Computed values

## sinoite (disilicon dinitride oxide), nearest-neighbor $\mathrm{V_{N}}$–$\mathrm{V_{Si}}$ pair, charge +1, spin 1, about C1 symmetry, nucleus: N with 1 N at 1.40 Å and 2 Si at 1.87 to 1.93 Å, 3.67 Å from the atom with the most spin
r2SCAN on HSE06 geometries results
¹⁴N nuclear quadrupole coupling constant: 4.21 MHz
atomic spin population (Voronoi partitioning): 0.402 electrons

## β-Si3N4 (P63/m), Mg on Si's site next to a vacancy of N, charge 0, spin 1/2, on the N site with 3 Si at a mean 1.73 Å, about Cs symmetry, nucleus: N with 3 Si at 1.69 to 1.77 Å, 4.64 Å from the atom with the most spin
r2SCAN on HSE06 geometries results
remark: this charge is never the stable one
¹⁴N nuclear quadrupole coupling constant: -1.92 MHz
atomic spin population (Voronoi partitioning): 0.048 electrons